DFT results

Formula; Space group; Case; Functional; Result
TiSiC2; P3m1, trigonal; -; PET-OMAD-S (machine-learned potential); lowest zone-center optical phonon frequency (negative if imaginary) 67.05 1/cm
Sb2Te3; -; sheet, uniaxially strained by -0.8% along a shortest lattice vector; LDA; lowest zone-center optical phonon frequency (negative if imaginary) 50.24 1/cm
TiGeSi4N8; F-43m, cubic; -; PET-MAD-S 1.6+D3(BJ) (machine-learned potential); lowest zone-center optical phonon frequency (negative if imaginary) 267.4 1/cm
CuInS2; P6_3/mmc, hexagonal; -; PBE; lowest zone-center optical phonon frequency (negative if imaginary) 16.09 1/cm
wurtzite InN; P6_3mc, hexagonal; +1.5% strain applied along the [0001] axis; PET-OMat-S (machine-learned potential); lowest zone-center optical phonon frequency (negative if imaginary) 85.15 1/cm
PbZr3O4F6; Fm-3m; at 4 GPa; PET-OMAD-S (machine-learned potential); lowest zone-center optical phonon frequency (negative if imaginary) 59.64 1/cm
PdRu3; Pm-3m, cubic; -; PET-OMat-S (machine-learned potential); lowest zone-center optical phonon frequency (negative if imaginary) 90.97 1/cm
MgGeN2; P3m1, trigonal; +3% biaxial strain in (0001), no Poisson relaxation; PBEsol; lowest zone-center optical phonon frequency (negative if imaginary) 164.4 1/cm
monoclinic InSe; -; -; rev-vdW-DF2; lowest zone-center optical phonon frequency (negative if imaginary) 51.47 1/cm
YGaN2; P-4m2, tetragonal; -; PBEsol; "lowest zone-center optical phonon frequency (negative if imaginary) 161.3 1/cm; average high-frequency dielectric constant 7.203; static refractive index n(0) averaged over directions 2.684"
NaMgGa8; C2/m, monoclinic; -; PET-MAD-S 1.6 (machine-learned potential); lowest zone-center optical phonon frequency (negative if imaginary) 34.44 1/cm
ZrSi2; Fddd, orthorhombic; -; PET-MAD-S 1.6 (machine-learned potential); lowest zone-center optical phonon frequency (negative if imaginary) 156.4 1/cm
InSc2AlN4; P2/m, monoclinic; -; PBE; "lowest zone-center optical phonon frequency (negative if imaginary) 132.2 1/cm; average high-frequency dielectric constant 8.517; static refractive index n(0) averaged over directions 2.918"
CsBaBr3; Pnma, orthorhombic; -; MACE-MPA-0 (machine-learned potential); lowest zone-center optical phonon frequency (negative if imaginary) 15.82 1/cm
NaMg14Ta; P-6m2, hexagonal; -; MACE-MPA-0 (machine-learned potential); lowest zone-center optical phonon frequency (negative if imaginary) 67.41 1/cm
Heusler LiAg2Sn; -; -; PBEsol; lowest zone-center optical phonon frequency (negative if imaginary) 88.48 1/cm